Within GGA-PBEsol, the (001) surface of yttrium pentaphosphide (YP$_{5}$) in No. 11 (15.5 Å film) is found to have a surface energy σ of 1.5 J m⁻². RhHf$_{3}$S$_{6}$(11$\bar{2}$0) in No. 148 (12.1 Å film) was studied in HSE (remark: doubtful: it includes the strain energy of another functional's geometry), where its surface energy σ equals 0.5 J m⁻². A neutral vacant Te site (Va$_{Te}$) (site 1 of 3) in Cd$_{8}$Se$_{3}$Te$_{5}$ in No. 8 (32-atom cell) was studied in DD-PBE0, where its computed largest E$_{g}$ near the Fermi energy equals 1.478 eV and its computed energy separation between the highest filled and lowest empty states equals 1.478 eV. Sn$_{2}$Mg$_{2}$GeO$_{8}$ in No. 12 was studied in DFT-LDA (remark: doubtful: it includes the strain energy of another functional's geometry), where its E$_{form}$ equals -2.2 eV per atom. InK$_{3}$F$_{4}$ in No. 160 was studied in r²SCAN, where its volume per atom equals 20 A^3/atom. Within HSE, a neutral Sb vacancy in Ga2Al3P3Sb2 in Imm2 (30-atom cell) is found to have a computed energy separation between the highest filled and lowest empty states of 0.000 eV. Neutral antisite Fe on the Ir sublattice (Fe$_{Ir}$) (next to 2 Fe, 8 Ir and 2 Mo) in Ir$_{6}$FeMo in No. 123 (32-atom cell, from the pure elements) was studied in r²SCAN (remark: not the ground state), where its formation energy E$_{f}$ equals 0.4 eV. Within r²SCAN+SOC, NbTaC$_{2}$(101) in No. 141 (8.0 Å film) is found to have an average DOS within approximately ±0.2 eV of the Fermi level of 0.350 states/eV per atom. A substitutional Sb impurity at the Te site (Sb$_{Te}$) (site 1 of 4) in Ge$_{4}$STe$_{3}$ in No. 8 (1 in 12) was studied in r²SCAN, where its unit cell dimension a equals 23.96 Å, its lattice parameter b equals 8.061 Å, its unit-cell parameter c equals 4.432 Å, its mean distance between the dopant and its 6 nearest neighbours equals 2.982 Å and its ΔV/V (per-atom volumes) equals -0.456 %. Within HSE, SnSrS$_{2}$(010) in No. 11 (8.3 Å film) is found to have an E$_{vac}$ − E$_{VBM}$ of 4.8 eV. A substitutional Mg impurity at the vanadium site (Mg$_{V}$) in corundum-type vanadium trioxide (25% Mg) was studied in r²SCAN, where its unit cell dimension a equals 4.978 Å, its unit-cell parameter c equals 13.79 Å, its mean distance between the dopant and its 6 nearest neighbours equals 2.086 Å and its ΔV/V (per-atom volumes) equals -1.393 %. Within GGA-PBEsol, Cu$_{2}$Ag$_{2}$Co$_{3}$(100) in No. 107 (6.6 Å film) is found to have an average DOS within approximately ±0.2 eV of the Fermi level of 0.936 states/eV per atom, a degree of spin polarisation around E$_{F}$ of -66.45 % and a largest single-site spin moment (m$_{max}$) of 1.887 μB. Al$_{2}$Ni in No. 12 was studied in DFT-LDA, where its E$_{form}$ equals -0.3 eV per atom. A substitutional Bi impurity at the Nb site (Bi$_{Nb}$) in wolframite-type scandium orthoniobate (1 in 4) was studied in MACE-MPA-0 (machine-learned potential), where its energy of substitution equals 6.5 eV. Within PBEsol+DMFT, Pd substituting for Mg in Mg2C in Fm-3m (2.5% Pd) is found to have a largest persistent d-electron local moment in the paramagnet of 0.040 μB and a largest instantaneous d-shell magnetic moment of 0.485 μB. CdNaSbS$_{3}$(001) in No. 15 (16.5 Å film) was studied in SOGGA, where its E$_{vac}$ − E$_{VBM}$ equals 4.6 eV. Within DFT-LDA, a substitutional O impurity at the Cl site in CdSnSCl₂ in Cmcm (1 in every 12 substituted) (remark: doubtful: it includes the strain energy of another functional's geometry) is found to have an energy of substitution of 0.9 eV. L12-ordered Pt$_{3}$Cr was studied in SCAN+rVV10, where its computed energy band gap equals 0.0 eV. Within TM, GaZnCuIr(100) in No. 119 (3.8 Å film) (remark: doubtful: it includes the strain energy of another functional's geometry) is found to have a surface energy σ of 1.9 J m⁻². Within AM05, a (110) slab of GaNi$_{2}$Zr (about 8 Å thick) is found to have a computed energy band gap of 0.0 eV. Within MACE-MPA-0 (machine-learned potential), BiMnCuSe$_{3}$(001) in No. 11 (16.5 Å film) (remark: not the ground state) is found to have a surface energy σ of 0.3 J m⁻². Neutral interstitial H (H$_{i}$) in Ru$_{2}$MnAs in No. 225 (32-atom cell) was studied in GGA-PBEsol, where its average DOS within approximately ±0.4 eV of the Fermi level equals 0.611 states/eV per atom, its degree of spin polarisation around E$_{F}$ equals 64.23 %, its M$_{tot}$ per cell equals 32.21 μB and its largest single-site spin moment (m$_{max}$) equals 3.384 μB. Within GGA-PBEsol, neutral antisite Pd on the Au sublattice (Pd$_{Au}$) in In$_{4}$AuPd$_{5}$ in No. 123 (40-atom cell, from the pure elements) is found to have a formation energy E$_{f}$ of 0.0 eV. Within r²SCAN, OsGe in P213 is found to have a strong-absorption edge at α = 10 × 10⁴ cm⁻¹ of 1.055 eV, a R at 589 nm of 48.75 %, a 589 nm refractive index of 4.832, a k at 589 nm of 1.924, a 193 nm refractive index of 2.985 and a k at 193 nm of 2.865. Within GGA-PBEsol, BiCuCaBaO$_{5}$ in No. 99 (remark: doubtful) is found to have an average DOS within approximately ±0.4 eV of the Fermi level of 0.240 states/eV per atom. Se substituting for O (next to 5 Ca and 1 Mg) in Ca3MgO4 in Cmmm (1 in 16) was studied in B3PW91, where its computed largest E$_{g}$ near the Fermi energy equals 4.980 eV and its computed energy separation between the highest filled and lowest empty states equals 4.980 eV. Zr$_{2}$Hf$_{6}$N(111) in No. 225 (5.1 Å film) was studied in GGA-PBEsol, where its workfunction equals 4.3 eV. A neutral Sc-on-In antisite (13-fold site) in SrSc2In3 in P4/mmm (24-atom cell, from the pure elements) was studied in HSE (remark: doubtful: it includes the strain energy of another functional's geometry), where its formation energy E$_{f}$ equals 1.4 eV. A neutral Ir vacancy in Ba2IrO6 in P63mc (54-atom cell, from the pure elements) was studied in r²SCAN+SOC (remark: doubtful: it includes the strain energy of another functional's geometry), where its formation energy E$_{f}$ equals 10.8 eV. A substitutional Mn impurity at the In site (Mn$_{In}$) in indium orthoniobate (InNbO$_{4}$) in No. 13 (1 in 4) was studied in GGA-PBEsol, where its M$_{tot}$ per cell equals 4 μB and its largest single-site spin moment (m$_{max}$) equals 3.308 μB. Within PET-OMat-S (machine-learned potential), La3Al4Ge2 in C2/m is found to have a compression modulus of 67 GPa. Within rev-vdW-DF2, Sn$_{2}$In$_{3}$PdCa$_{3}$(10$\bar{1}$0) in No. 189 (19.6 Å film) is found to have a workfunction of 3.5 eV.